crystal, case, functional, remark, result
non-crystalline Si₃N₄ with areal densities of 4.3 F and 4.3 NH per square nanometre, "reaction BuSH → SBu* + H* (by S-H scission, opening one of the surface's Si-N bonds; BuSH = butanethiol), A = 1.16 nm² per cell", optB88-vdW//r2SCAN+rVV10, r2SCAN+rVV10 missed its lab check on barriers; its edge-sharing tetrahedra may be unusually reactive; one patch of a glass that a learned potential made; the slab has a lower form, activation barrier from the adsorbed state 0.99 eV; TS energy relative to separated reactants 0.16 eV
"stepped Si(001)-(2×1) with nonrebonded SB steps, H-terminated except at the reaction site", "reaction SiH3* + H* → SiH2* + H2(g) (elimination from an adsorbed fragment; the group's H leaves with the other site's H) at two neighbouring atoms of a step's edge (Si-SiH3 and Si-H), A = 4.73 nm² per surface cell", HSE06-D3(BJ)//r2SCAN+rVV10, not checked against measurements, energy barrier 2.67 eV
a-SiO₂ (OH coverage 4.1 nm⁻²) after O-H(surf) + Ru(PhEt)(Et-chd)(g) → O-Ru(PhEt)(Et-chd·H)(surf), "reaction Ru(PhEt)(Et-chd·H)* + H2 → Ru(Et-chd·H)(H2)* + PhEt, A = 1.45 nm² per cell", ωB97M-V//r2SCAN+rVV10, "not checked against measurements; a lower path may exist; from a constrained structure, not a true saddle; one patch of a glass that a learned potential made; the precursor's own reaction is doubtful; the slab has a lower form", activation barrier from the adsorbed state 2.04 eV; TS energy relative to separated reactants 1.95 eV
OH-covered a-HfO₂ with 6.7 OH nm⁻², "reaction O-H* + O-Hf(NEtMe)3* → (O)2Hf(NEtMe)2* + HNEtMe (later ligand exchange; following O-H* + Hf(NEtMe)4 → O-Hf(NEtMe)3* + HNEtMe; the grafted Hf is bonded to two O and one OH of the surface), A = 1.19 nm² per surface cell", r2SCAN+rVV10, this method missed its lab check on barriers; one patch of a glass that a learned potential made, "barrier height with respect to the start of the path 0.26 eV; E_b,rev referenced to the adsorbed products 0.39 eV"
"Si0.5Ge0.5(100)-(2×1), with one H on each dimer atom", "etch step (*Ge)2Ge(OH)2 + H2O(g) → (*Ge)Ge(OH)3 + *GeH (H2O breaking the Ge-Ge back bond; once the site has reacted with 1 H2O), 1.22 nm² cell", rev-vdW-DF2//r2SCAN+rVV10, r2SCAN+rVV10 missed its lab check on barriers; one random arrangement of the alloy, activation energy from the adsorbed state 1.53 eV; TS energy relative to separated reactants 1.06 eV; energy barrier for the back reaction 0.80 eV
H/Ge(001)-(2×1) with ε∥ = +1.5%, "reaction H* + H* → H2(g) (recombinative desorption) at the two atoms of one dimer (Ge-H and Ge-H), A = 2.64 nm² per surface cell", HSE06-D3(BJ)//r2SCAN+rVV10, r2SCAN+rVV10 missed its lab check on barriers, "energy barrier 2.15 eV; E_b,rev referenced to the adsorbed products 0.83 eV"